Calculated properties

Formula, Space group, System, Functional, Remark, Result
a-In-Ga-O (cation ratio In:Ga = 1:2), -, "O atom (bonded to 2 In and 2 Ga; 3.11 Å from the defect) at an O vacancy holding two H (charge 0; as two H on metals; the missing O was bonded to 2 In and 1 Ga; nearest metals Ga at 1.9 Å, Ga at 2.7 Å, In at 2.9 Å, Ga at 3.2 Å and In at 3.3 Å)", LAK on r2SCAN geometries, such values missed their lab check; a learned potential made the glass, oxygen-17 quadrupolar coupling C_Q 3.04 MHz
amorphous Ga-Zn oxide (Ga:Zn = 5:1), -, "O atom (bonded to 3 Ga; 3.67 Å from the defect) at an O vacancy (charge +2; the missing O was bonded to 3 Ga; nearest metals Ga at 1.8 Å, Ga at 2.0 Å, Ga at 2.4 Å, Ga at 3.2 Å and Ga at 3.2 Å)", r²SCAN, "not checked against measurements; a learned potential made the glass; without the cell's charged background, about 0.2 eV higher per unit of positive charge; with the core hole its sign may differ", "O 1s XPS binding energy shift (initial-state approximation) referenced to the mean of all O sites in the defect-free film 0.47 eV; O 1s binding energy shift in the initial-state approximation, relative to the same atom without the defect -0.11 eV"
surface reaction Ir(CH2CHCH2)(CO)2_ads → Ir(CO)2_ads + CH2CHCH2_ads over Ir(100), -, -, harmonic transition-state theory on rev-vdW-DF2, this method missed its lab check on barriers, "log10 k_fwd (s⁻¹) at 200 °C 11.8; log10 k_fwd (s⁻¹) at 300 °C 12.0; log10 k_fwd (s⁻¹) at 400 °C 12.2; log10(k_rev/s⁻¹) at 300 °C, per site at unit coverages 8.7"
clean monoclinic HfO2(001) slab, -, "surface Hf atom (bonded to 4 O, and to N of the adsorbate; 0.8 Å below the adsorbate-free surface's top heavy atom) beside intact adsorbed HfCp(NMe2)3, surface coverage 0.95 nm⁻²", PBEsol ΔSCF on r2SCAN+rVV10 geometries, "its lab check passed, but had no case like this; the surface is metastable, as it has a lower form; partly dissociated, with a bond stretched by over 18%; its calibration, in a metal, may not carry over; a bond of the surface opens; less sure, as electrons probably drifted into a level that the hole pulls down; less sure for a transition metal in a compound", "Hf 4f7/2 core ionization energy (relative to the vacuum level of the surface with no adsorbate, calibrated using one experimental peak) 21.67 eV"
Mg-doped Σ9 (114)[1-10] symmetric tilt grain boundary in bcc W, -, "solute in place of W, solute density per area 1.17 nm⁻²", PBEsol with spin–orbit coupling + Landauer transport, the same calculation in r2SCAN missed its lab check on pure metals' clean boundaries; may not be converged, additional specific resistance due to the solute 0.010 fΩ m²; areal resistance 1.61 fΩ m²; mean electron reflection probability 56.5 %; ballistic Landauer conductance per unit area 0.3510 ×10¹⁵ S/m²
the reaction Al(CH3CH(CH2)CH3)(Cp)* → Al(CH3CH(CH2)CH3)* + (Cp)* on Al/Cu-terminated θ-CuAl2(101), -, -, harmonic transition-state theory on r2SCAN+rVV10//rev-vdW-DF2, the same calculation in rev-vdW-DF2 missed its lab check on barriers, "log10 k_fwd (s⁻¹) at 200 °C 9.2; log10 k_fwd (s⁻¹) at 300 °C 9.8; log10 k_fwd (s⁻¹) at 400 °C 10.2; log10(k_rev/s⁻¹) at 300 °C, per site at unit coverages 7.8"
outward C diffusion at Ru(10-11), -, "1.5 C nm⁻², initial state: lowest-energy site 2.15–4.3 Å deep, final state: lowest-energy site ≤ 2.15 Å deep", BEEF-vdW + harmonic transition-state theory on rescaled rev-vdW-DF2 geometries and vibrations, the same calculation in rev-vdW-DF2 missed its lab check, log₁₀(k/s⁻¹) at 200 °C -3.1; log₁₀(k/s⁻¹) at 300 °C -0.3; log₁₀(k/s⁻¹) at 400 °C 1.7
"(Ca, Hf) co-doped layered hexagonal AlN with 8.33% Ca and 8.33% Hf on the cation sites, layers held flat", -, "Al40Ca4Hf4N48 SQS supercell, one configuration, coherent with wurtzite (0001) at +3% biaxial strain", LDA, not checked against measurements, ΔE relative to the wurtzite film 139.6 meV per formula unit
"H2PO4⁻ attack on the Si-O bond of Si(OH)2-O in the Si(OH)2O(SiH2O)4 ring, a cluster model of SiO2, in water", -, "plus 3 explicit H2O, etchant conc. 1 M, proceeding associatively", PBE0-D3(BJ)/SMD//B3LYP-D4, this method missed its lab check; the change with temperature is unreliable, per-bond log10 TST rate (rate in s⁻¹) for 1 M etchant at T = 80 °C 3.7; per-bond log10 TST rate (rate in s⁻¹) for 1 M etchant at T = 160 °C 3.4
an antiparallel bilayer of GaSe-type InS on SnSe2 sliding from AbC AccA to AbC BaaB stacking, -, "sites lettered from the bottom, anions in capitals, strained to a common lattice", r2SCAN+rVV10, not checked against measurements, interlayer sliding barrier for sliding away from AbC AccA stacking 18.71 meV per unit cell; ΔE_slide/A out of AbC AccA stacking 1.469 meV/Å^2; sliding energy barrier per cell from AbC BaaB stacking 13.90 meV per unit cell; interlayer shear strength (τ_max) starting from AbC AccA stacking 306 MPa
LaF3(0001), -, "reaction La(NH2)2* + F* → La vacancy + LaF(NH2)2(g) at a top La atom (originally bonded to 9 F), 1.33 nm² cell", ωB97M-V//r2SCAN+rVV10, not checked against measurements; a state may be metastable, E_des of the etch product 6.41 eV
MoSi2, "I4/mmm, No. 139", "cleavage along a (001) plane doped with Ru at Mo sites, C11b structure with 2.44 Ru atoms per nm² (equivalently 1 per 4 2D primitive cells), neutral cell, separation between planes 1.33 Å apart, both cleavage faces terminated by Si", r2SCAN+rVV10 on r2SCAN geometries, not checked against measurements, "change in relaxed ideal work of fracture per Ru atom (energy at the new surface minus that in the bulk, negative if embrittling) -0.79 eV; relative change in relaxed cleavage energy compared with the pristine crystal -5.6 %; relaxed cleavage energy (sum over both faces) 5.17 J m-2"